compound & space group & system & functional & remark & result & expt. \\
\hline
NaIrS2 & P-3m1 & - & DFT (r2SCAN) & without LO-TO splitting & highest phonon wavenumber at q = 0 (without LO–TO splitting) 346 cm-1 & - \\
BaLaO$_{6}$RuSr & R3 & - & DFT (PBEsol) & not the ground state & G$_{VRH}$ 41.69 GPa; E$_{VRH}$ 112.8 GPa; frequency of the highest optical mode at Γ in the computed cell 718.3 cm-1; mixing enthalpy with respect to R$\bar{3}$ Ba$_{2}$LaRuO$_{6}$ and R$\bar{3}$ Sr$_{2}$LaRuO$_{6}$ 6.623 meV per atom; VRH Poisson's ratio 0.353; v$_{L}$ (polycrystal) 5.420 km/s & - \\
CN & Pnnm & uniaxially strained by +0.5% along [010] & optB88-vdW & - & volume per atom 6.3 Å³ per atom & - \\
TiReSSe3 & P3m1 & - & r2SCAN+rVV10 & without LO-TO splitting & highest phonon wavenumber at q = 0 (without LO–TO splitting) 329 cm-1 & - \\
MoWO$_{5}$ (molybdenum tungsten oxide) & I4mm & - & PBEsol+DMFT & - & largest persistent d-electron local moment in the paramagnet 0.336 μB; highest instantaneous on-site magnetic moment of the d electrons 1.665 μB; quasiparticle mass enhancement 1/Z 1.246 & - \\
AuGaI4 & I-4 & on the lattice of AgGaI4 & DFT (r2SCAN) & - & average nearest-neighbor distance 2.617 Å & - \\
LuBiO$_{4}$ (lutetium bismuth oxide) & C2/c & - & r2SCAN+D3(BJ)-ATM & - & m$_{h}$* (harmonic average over directions) 2.895 mₑ & - \\
palladosilicide (Pd$_{2}$Si) & - & - & PET-OMat-S (machine-learned potential) & - & ΔE$_{f}$ -0.69 eV per atom & formation enthalpy = -240 kJ/mol (298 K) \\
Tl$_{2}$PbCl$_{4}$ (thallium lead chloride) & C2/m & - & DFT (PBEsol) & - & average distance between Cl and its 4 nearest neighbours 3.054 Å & - \\
TaIrCoAl intermetallic & R3m & -3% biaxial strain in (110), no Poisson relaxation & DFT-LDA & - & maximum site-projected spin moment 1.029 μB & - \\
Y$_{2}$NiZnC (yttrium nickel zinc carbide) & P4/mmm & - & DFT (r2SCAN) & - & electrical resistivity at 300 K 34.9 μΩ cm & - \\
AgIn intermetallic & P$\bar{1}$ & - & PET-OMAD-S (machine-learned potential) & - & ΔE$_{f}$ -0.03 eV per atom & - \\
TaRuNiCu intermetallic & I$\bar{4}$m2 & - & MACE-MPA-0 (machine-learned potential) & - & lowest ω$_{opt}$(Γ) (< 0 if imaginary) 135.6 cm-1 & - \\
CaRaBaTeO6 & #216 & - & PBEsol+D3(BJ) & without LO-TO splitting & highest phonon wavenumber at q = 0 (without LO–TO splitting) 737 cm-1 & - \\
Ba$_{2}$HfS$_{4}$ (barium hafnium sulfide) & I4/mmm & (001) in-plane biaxial strain of -1.5% & DFT-LDA & - & volume per atom 25.4 Å³ per atom & - \\
NiAl$_{2}$ intermetallic & Cmcm & - & DFT (PBEsol) & - & density of states N(E) averaged over approximately E$_{F}$ ± 0.2 eV 0.421 states/eV per atom; unscreened plasma energy averaged over polarisation directions 5.893 eV; orientationally averaged ρλ figure of merit 9.779 10⁻¹⁶ Ω m² & - \\
CaHg2 & Imma & - & DFT (r2SCAN) & doubtful & volume per atom 25.2 Å³ per atom & - \\
Pt3Au2Cu & P-3m1 & -1.5% uniaxial strain along [1-100] & SevenNet-l3i5 (machine-learned potential) & - & lowest ω$_{opt}$(Γ) (< 0 if imaginary) 21.36 cm-1 & - \\
ZrNi2Zn3 & P6/mmm & - & DFT (PBEsol) & - & volume per atom 13.8 Å³ per atom & - \\
ZrSnO$_{4}$ (zirconium tin oxide) & Cmmm & at 2 GPa & rigid-ion Morse (force field) & - & volume per atom 12.3 Å³ per atom & - \\
C$_{2}$SiZr & P6$_{3}$mc & - & PBEsol on HSE06 bands + spin-orbit coupling & - & orientation-averaged electron mobility at 300 K 408.9 cm²/(V s); in-plane (basal) electron mobility at 300 K 612.8 cm²/(V s); electron mobility parallel to c at 300 K 1.181 cm²/(V s); orientation-averaged mobility of holes at 300 K 217.6 cm²/(V s); hole mobility in the ab plane at 300 K 320.7 cm²/(V s); hole mobility along the c axis at 300 K 11.31 cm²/(V s) & - \\
ScAl2GaN4 & Pmm2 & - & DFT (PBEsol) & - & electron effective mass m* 0.51 mₑ & - \\
MnSiO3 & R-3 & +1.6% biaxial strain in the (0001) plane & DFT (PBEsol) & - & computed bandgap energy 2.26 eV & - \\
HfTe (hafnium telluride) & I4$_{1}$md & strained +4.5% in shear between [110] and [001] & TM & - & computed bandgap energy 0.00 eV & - \\